DFT results

Compound  Space group  System  Method  Remark  Result
triclinic bismuth orthotantalate  P-1  substitutional Ni on the Bi site (Ni_Bi) (site 2 of 2), 12.5% Ni-doped  LDA+U  -  net spin moment of the cell 1 μB; largest spin moment on one atom 0.798 μB
alpha-Ga2O3  R-3c  Fe substituting for Ga, 1 in 16  r2SCAN+rVV10  -  net spin moment of the cell 5 μB; largest spin moment on one atom 4.013 μB
Ca2Al2Se5  P-3m1  P substituting for Se (6-fold site), 1 in 20  LDA  doubtful: the moment doesn't fit the electron count, so bands are partly filled on this k-mesh  net spin moment of the cell 0.555 μB; largest spin moment on one atom 0.261 μB
orthorhombic GeCu2O4  Fddd  substitutional W on the Cu site (W_Cu), 1 out of 8  r2SCAN  doubtful: the moment doesn't fit the electron count, so bands are partly filled on this k-mesh  net spin moment of the cell 1.231 μB; largest spin moment on one atom 0.668 μB
hexagonal caesium manganese bromide  P6_3/mmc  neutral missing Br atom (v_Br), 30-atom simulation cell  r2SCAN  not the ground state  net spin moment of the cell 29 μB; largest spin moment on one atom 4.491 μB
In4GaAl3N8  Pm  neutral In vacancy (site 3 of 4), 32-atom cell  PBEsol  -  net spin moment of the cell 3 μB; largest spin moment on one atom 0.522 μB
tetragonal strontium titanium oxide  -  substitutional N on the O site (N_O) (6-fold site), 16.7% N-doped  PBEsol  -  net spin moment of the cell 1 μB; largest spin moment on one atom 0.481 μB
LiNbO3-type ZnSnO3  R3c  W substituting for Zn, 1 in 8  AM05  doubtful: the moment doesn't fit the electron count, so bands are partly filled on this k-mesh  net spin moment of the cell 2.593 μB; largest spin moment on one atom 1.965 μB
KLi2F3  I4/mmm  neutral F vacancy (4-fold site), 54-atom cell  r2SCAN+D3(BJ)  -  net spin moment of the cell 1 μB; largest spin moment on one atom 0.019 μB
orthorhombic sodium lithium telluride NaLiTe  Pnma  substitutional Br on the Te site (Br_Te), 1 out of 8  TASK  -  net spin moment of the cell 1.001 μB; largest spin moment on one atom 0.015 μB
polar orthorhombic zirconium oxide  -  substitutional Re on the Zr site (Re_Zr), 1 out of 8  r2SCAN  -  net spin moment of the cell 3 μB
BaWO4  C2/c  As substituting for W, 1 in 4  r2SCAN+rVV10  -  net spin moment of the cell 1 μB; largest spin moment on one atom 0.207 μB